alpha-NaFeO2-type SrHfN2 in R-3m, rhombohedral, interstitial Hf (Hf_i)
functional: HSE06
remark: further charges may be stable
E(4+/3+) - E_VBM: 1.17 eV
E_CBM - E(4+/3+): 0.02 eV
E(3+/2+) - E_VBM: 1.19 eV
E_CBM - E(3+/2+): 0.00 eV
E(2+/+) - E_VBM: 1.19 eV
E_CBM - E(2+/+): 0.00 eV

La2Pd2O5 in P42/m, La on Pd's site
functional: HSE06
remark: further charges may be stable
E(+/0) - E_VBM: 1.96 eV
E_CBM - E(+/0): 0.91 eV

ZnGa2S4 in P-42m, S on Zn's site
functional: DD-RSH-CAM
E(+/0) - E_VBM: 1.07 eV
E_CBM - E(+/0): 2.69 eV
E(0/2-) - E_VBM: 2.66 eV
E_CBM - E(0/2-): 1.10 eV

CdInSbTe in R3m, interstitial H
functional: r2SCAN+rVV10 with HSE06 band edges
E(+/0) - E_VBM: 0.81 eV
E_CBM - E(+/0): 0.00 eV